Calculated properties

Calculations on an O atom (bonded to 2 In and 2 Ga; 2.79 Å from the defect) at an O vacancy with one H 3.2 Å away (charge -1; as H on metal; the missing O was bonded to 1 In and 2 Ga; the metals nearest to the vacant site are In at 1.7 Å, Ga at 1.7 Å, Ga at 2.2 Å, Ga at 2.6 Å and Ga at 3.5 Å) in amorphous In-Ga mixed oxide with a molar In-to-Ga ratio of 1:1 with DFT (r2SCAN) (remark: such values missed their lab check; a learned potential made the glass; metals trap two of the electrons, and in HSE06 such forms are almost never as stable as charge +1; includes a lasting rearrangement of the glass) yield an electric quadrupole coupling constant C_Q of the O-17 nucleus of -2.72 MHz and an electric-field-gradient (EFG) asymmetry η of 0.23.
With DFT (r2SCAN), we obtain for an O atom (bonded to 3 Ga at 1.88 to 1.90 Å) in amorphous Ga-Zn oxide (Ga:Zn = 5:1) (defect-free, quenched sample 3) (remark: such values missed their lab check; a learned potential made the glass) an electric quadrupole coupling constant C_Q of the O-17 nucleus of 5.49 MHz and an electric-field-gradient (EFG) asymmetry η of 0.56.
Calculations on an O atom (bonded to 3 Ga; 2.85 Å from the defect) at an O vacancy holding one H (charge -1; as H on metal; the missing O was bonded to 2 Ga and 1 Zn; nearest metals Ga at 1.3 Å, Ga at 1.7 Å, Zn at 2.1 Å, Ga at 3.0 Å and Ga at 3.5 Å) in amorphous phase of In-Ga-Zn-O with 1:4:1 cation stoichiometry with DFT (r2SCAN) (remark: such values missed their lab check; a learned potential made the glass; metals trap two of the electrons, and in HSE06 such forms are almost never as stable as charge +1) yield an electric quadrupole coupling constant C_Q of the O-17 nucleus of 6.27 MHz and an electric-field-gradient (EFG) asymmetry η of 0.11.
Calculations on an O atom (bonded to 4 In; 3.90 Å from the defect) at interstitial H (charge +1; as a hydroxyl; nearest metals In at 2.7 Å, Zn at 2.7 Å, In at 2.8 Å, In at 2.9 Å and In at 3.2 Å) in amorphous In-Zn oxide (In:Zn = 5:1) with HSE06 on r2SCAN geometries (remark: such values missed their lab check; a learned potential made the glass; includes a lasting rearrangement of the glass) yield an electric quadrupole coupling constant C_Q of the O-17 nucleus of -2.11 MHz.
With HSE06 on r2SCAN geometries, we obtain for an O atom (bonded to 4 In; 2.88 Å from the defect) at an O vacancy holding one H (charge -1; as H on metal; the missing O was bonded to 3 In; nearest metals In at 2.0 Å, In at 2.1 Å, In at 2.3 Å, In at 3.1 Å and In at 3.3 Å) in amorphous phase of In-Ga-Zn-O with 4:1:1 cation stoichiometry (remark: such values missed their lab check; a learned potential made the glass; metals trap two of the electrons, and in HSE06 such forms are almost never as stable as charge +1; includes a lasting rearrangement of the glass) an electric quadrupole coupling constant C_Q of the O-17 nucleus of 1.87 MHz.
With HSE06 on r2SCAN geometries, we obtain for an O atom (bonded to 1 Ga and 2 Zn; 2.98 Å from the defect) at an O vacancy (charge 0; the missing O was bonded to 2 Ga and 1 Zn; nearest metals Ga at 1.3 Å, Ga at 1.5 Å, Zn at 3.1 Å, Ga at 3.9 Å and In at 3.9 Å) in low-density a-InGaZnO4 model with ρ = 5.24 g·cm⁻³ (remark: such values missed their lab check; a learned potential made the glass) an electric quadrupole coupling constant C_Q of the O-17 nucleus of 4.78 MHz.
Calculations on an O atom (bonded to 3 Ga and 1 Zn at 1.91 to 2.04 Å) in amorphous Ga-Zn mixed oxide with a molar Ga-to-Zn ratio of 1:1 (no defects, quench #3) with HSE06 on r2SCAN geometries (remark: such values missed their lab check; a learned potential made the glass) yield an electric quadrupole coupling constant C_Q of the O-17 nucleus of 1.19 MHz.
With DFT (r2SCAN), we obtain for an O atom (bonded to 4 Zn at 1.87 to 1.96 Å) in amorphous Ga-Zn mixed oxide with a molar Ga-to-Zn ratio of 1:5 (no defects, quench #6) (remark: such values missed their lab check; a learned potential made the glass) an electric quadrupole coupling constant C_Q of the O-17 nucleus of -1.55 MHz and an electric-field-gradient (EFG) asymmetry η of 0.38.